1. BaAu2PAs in I4mm, tetragonal: r2SCAN meta-GGA density of states within about 0.2 eV of the Fermi energy 0.169 states/eV per atom
2. Ni4MnCu3 in I4/mmm: DFT-LDA density of states within about 0.2 eV of the Fermi energy 0.973 states/eV per atom, spin polarisation in the vicinity of the Fermi level -14.46 %, largest single-site spin moment (m_max) 3.242 Bohr magnetons
3. Ca2CdSb in Amm2, orthorhombic: DFT (PBEsol) density of states within about 0.2 eV of the Fermi energy 0.290 states/eV per atom, average vF 4.824 10⁵ m/s
4. bcc Fe in Im-3m, started as bcc: revPBE density of states within about 0.2 eV of the Fermi energy 0.952 states/eV per atom, average vF 3.966 10⁵ m/s, spin polarisation in the vicinity of the Fermi level 47.57 %, largest single-site spin moment (m_max) 2.248 Bohr magnetons [measured: ordered moment 2.2 μB (for Fe, polarized neutron diffraction)]
5. GaGe2SbTe5 in P3m1, trigonal: vdW-DF2 density of states within about 0.2 eV of the Fermi energy 0.271 states/eV per atom
6. Zr2MoRh3 in R-3m, rhombohedral, under biaxial strain of -3% in the (0001) plane: DFT (PBE) density of states within about 0.2 eV of the Fermi energy 0.816 states/eV per atom, strain energy per atom 34.03 meV atom⁻¹, mean in-plane stress σ∥ (positive = tensile) -11.26 GPa
7. CrNi4 in I4/m, tetragonal, keeping the NbNi4 lattice: DFT (PBEsol) density of states within about 0.2 eV of the Fermi energy 1.403 states/eV per atom, spin polarisation in the vicinity of the Fermi level 3.72 %
8. hexagonal close-packed silver, relaxed from hcp: DFT (PBE) density of states within about 0.2 eV of the Fermi energy 0.288 states/eV per atom